DFT results

At the LAK ΔSCF on r2SCAN geometries level, an In atom (with a share of the trapped electrons; neighbours O at 2.20, 2.24, 2.26 and 2.34 Å; nearest metal Zn at 2.70 Å; 3.88 Å from the defect) at interstitial H (charge -1; as a hydroxyl; nearest metals In at 2.5 Å, In at 2.7 Å, Ga at 2.9 Å, In at 3.0 Å and Ga at 3.0 Å) in low-density non-crystalline InGaZnO₄ (mass density 5.53 g/cm³) (remark: not checked against measurements; a learned potential made the glass; it may ionize in a larger cell; metals trap two of the electrons, and in HSE06 such forms are almost never as stable as charge +1; without the cell's charged background, about 0.2 eV higher per unit of positive charge) shows an E_B(In 3d) − ⟨E_B(In 3d, defect-free film)⟩ of -0.59 eV.